{"formula": "H interstitial defect in the vicinity of the monoclinic ZrO₂(001)/a-SiO₂ interface", "case": "0.9 Å into the amorphous SiO2 from interface 1, bonded to 1 O at charge +1, bonded to 1 Si at charge -1", "xc": "HISS", "remark": "one site in one model; includes a wider rearrangement of the stack; the H stays a proton, with its electrons on the stack's own atoms; its depth differs with its charge; the same calculation in HSE06 missed its lab check", "effective correlation energy U (charge 0) [eV]": -2.48}
{"formula": "hydrogen interstitial near the heterointerface of an amorphous HfO₂ film on amorphous In₃GaZn₂O₈", "case": "6.3 Å into the amorphous In3GaZn2O8 from interface 1, bonded to 1 O at charge +1, bonded to 2 In at charge -1", "xc": "HSE", "remark": "one site in one model; its depth differs with its charge; this method missed its lab check", "effective correlation energy U (charge 0) [eV]": -3.92}
{"formula": "N on O's site in amorphous In-Ga-Zn oxide (In:Ga:Zn = 1:1:4)", "case": "at an O site originally bonded to Zn at 1.99 Å, Zn at 2.03 Å, Zn at 2.04 Å, Zn at 2.09 Å", "xc": "r²SCAN", "remark": "a learned potential made the glass; not checked against measurements, and a related check on crystals missed; a single hole may be bound too weakly; one site in one model", "effective correlation energy U [eV]": 0.30}
{"formula": "Zn on Hf's site near the interface of amorphous HfO2 on amorphous InGaZn4O7", "case": "1.0 Å into the amorphous HfO2 from interface 1, at a site bonded to 5 O", "xc": "TASK", "remark": "one site in one model; the same calculation in HSE06 missed its lab check", "effective correlation energy U (charge +1) [eV]": -0.18, "effective correlation energy U (charge 0) [eV]": 0.52, "effective correlation energy U (charge -1) [eV]": -0.18}
{"formula": "oxygen interstitial near the heterointerface of an amorphous Al₂O₃ film on amorphous InGaZnO₄", "case": "2.3 Å into the amorphous InGaZnO4 from interface 1, bonded to 2 O at charge +2, bonded to 2 Ga + 1 Zn at charge -2", "xc": "TASK", "remark": "one site in one model; includes a wider rearrangement of the stack; the defect moves or rebonds away from this site; the same calculation in HSE06 missed its lab check", "effective correlation energy U (charge +1) [eV]": -0.07}
{"formula": "O interstitial in amorphous In-Zn-O (In:Zn = 1:1)", "case": "at a site where it rests at charge 0 as a peroxide ion, with O bonded to In at 2.19 Å, In at 2.23 Å, In at 2.30 Å, and O bonded to Zn at 1.99 Å, In at 2.27 Å", "xc": "HSE", "remark": "a learned potential made the glass; not checked against measurements, and a related check on crystals missed; a single hole may be bound too weakly; one site in one model; includes a lasting rearrangement of the glass", "effective correlation energy U [eV]": -0.84}
{"formula": "N-for-O substitution in amorphous Ga-Zn oxide with 1 Ga to every 2 Zn", "case": "at an O site originally bonded to Ga at 1.92 Å, Zn at 1.96 Å, Zn at 1.99 Å, Zn at 2.09 Å", "xc": "HSE", "remark": "a learned potential made the glass; not checked against measurements, and a related check on crystals missed; a single hole may be bound too weakly; one site in one model", "effective correlation energy U [eV]": -0.42}
{"formula": "peroxide defect formed by hole self-trapping (charge state +2) in a-InGaZnO₄ (cooling rate 270 K/ps)", "case": "on atoms within a few Å of an O site at the top of the valence band, originally bonded to Ga at 1.82 Å, Zn at 1.86 Å, In at 2.24 Å", "xc": "HSE06 (relaxed in HSE06)", "remark": "a learned potential made the glass; not checked against measurements, and a related check on crystals missed; one site in one model", "effective correlation energy U [eV]": -0.77}
{"formula": "interstitial O near the interface of SiO2 on Si3N4", "case": "1.9 Å into the amorphous SiO2 from interface 1, bonded to 2 Si at charge +2, bonded to 2 Si at charge -2", "xc": "HISS", "remark": "one site in one model; includes a wider rearrangement of the stack; the defect moves or rebonds away from this site; not converged with the cell's size; the same calculation in HSE06 missed its lab check", "effective correlation energy U (charge +1) [eV]": 0.72, "effective correlation energy U (charge 0) [eV]": 2.75}
{"formula": "O-vacancy defect near the interface of an amorphous SiO₂ film on amorphous InGaZnO₄", "case": "3.2 Å into the amorphous SiO2 from interface 1, at a site bonded to 2 Si", "xc": "HSE", "remark": "one site in one model; includes a wider rearrangement of the stack; not converged with the cell's size; this method missed its lab check", "effective correlation energy U (charge +1) [eV]": -3.78}
{"formula": "a Si dangling bond (backed by two Ge and one O) near the interface of HfO2/SiO2 on Si0.75Ge0.25(001) strained to Si", "case": "0.4 Å into the Si0.75Ge0.25 from interface 4, the lower (001) face of Si0.75Ge0.25 against SiO2", "xc": "r²SCAN", "remark": "one site in one model; the same calculation in HSE06 failed its lab check on Si and SiC", "effective correlation energy U (charge 0) [eV]": 0.76}
{"formula": "O at an interstitial site in amorphous In-Ga-Zn oxide (In:Ga:Zn = 3:2:1 at. ratio)", "case": "at a site where it rests at charge 0 as a peroxide ion, with O bonded to Ga at 1.94 Å, Ga at 2.00 Å, and O bonded to Zn at 1.97 Å, Zn at 2.35 Å", "xc": "DD-PBE0", "remark": "a learned potential made the glass; not checked against measurements, and a related check on crystals missed; a single hole may be bound too weakly; one site in one model", "effective correlation energy U [eV]": -0.31}
{"formula": "silicon vacancy close to the Si(001)/Si₄O₅N₂ interface", "case": "8.9 Å into the Si from interface 2, at a site bonded to 4 Si", "xc": "TASK", "remark": "one site in one model; a nearby site is lower; a lower state of another sort isn't counted; a broken-symmetry spin state; the same calculation in HSE06 missed its lab check", "effective correlation energy U (charge +1) [eV]": 0.16, "effective correlation energy U (charge 0) [eV]": 0.73}
{"formula": "interstitial H near the interface of HfO2/SiO2 on Si(001)", "case": "6.5 Å into the Si from interface 1, the upper (001) face of Si against SiO2, bonded to 2 Si at charge +1, bonded to 1 Si at charge -1", "xc": "r²SCAN", "remark": "one site in one model; its depth differs with its charge; the same calculation in HSE06 missed its lab check", "effective correlation energy U (charge 0) [eV]": -0.07}
{"formula": "peroxo defect of charge +2 arising from hole self-trapping in noncrystalline Ga-Zn oxide (Ga:Zn molar ratio 1:5)", "case": "on atoms within a few Å of an O site at the top of the valence band, originally bonded to Zn at 1.91 Å, Zn at 1.92 Å, Zn at 2.06 Å, Zn at 2.08 Å", "xc": "r²SCAN", "remark": "a learned potential made the glass; not checked against measurements, and a related check on crystals missed; a single hole may be bound too weakly; one site in one model; a lower form of another sort isn't counted; the holes would rather be in the valence band", "effective correlation energy U [eV]": -0.08}
{"formula": "self-trapped holes (a peroxide at charge +2) in amorphous Ga-Zn oxide (Ga:Zn = 5:1)", "case": "on atoms within a few Å of an O site at the top of the valence band, originally bonded to Ga at 1.90 Å, Ga at 1.90 Å, Zn at 2.07 Å, Ga at 2.29 Å", "xc": "r²SCAN", "remark": "a learned potential made the glass; not checked against measurements, and a related check on crystals missed; a single hole may be bound too weakly; one site in one model; the holes would rather be in the valence band", "effective correlation energy U [eV]": -0.20}